First-principles data

PSN (Pb2ScNbO6) (P4/mmm)
functional: MACE-MPA-0 (machine-learned potential)
ΔEf: -2.37 eV atom⁻¹

SnCuO2 (tin copper oxide) (P4mm)
functional: vdW-DF-C09
remark: doubtful: it relaxed to a cell whose proportions differ from the given one's by over 8%
ΔEf: -1.01 eV atom⁻¹

NaLi3Se2 (sodium lithium selenide) (Cmme)
functional: PET-OMat-S (machine-learned potential)
ΔEf: -0.96 eV atom⁻¹

Tl2VO3 (thallium vanadium oxide) (Pnma)
functional: PBE+U
ΔEf: -1.74 eV atom⁻¹

IrNi2AgAl4 intermetallic (P4/mmm)
functional: PW91
remark: doubtful: it includes the strain energy of another functional's geometry
ΔEf: -0.49 eV atom⁻¹

ScAlAs2 (scandium aluminum arsenide) (Pnma)
functional: DFT (PBEsol)
ΔEf: -0.73 eV atom⁻¹

H2TaVS6 (R3)
functional: SevenNet-l3i5 (machine-learned potential)
remark: doubtful: it includes the strain energy of another functional's geometry
ΔEf: -0.30 eV atom⁻¹

Y4As2Se3 (P-6m2)
functional: DFT (r2SCAN)
ΔEf: -1.69 eV atom⁻¹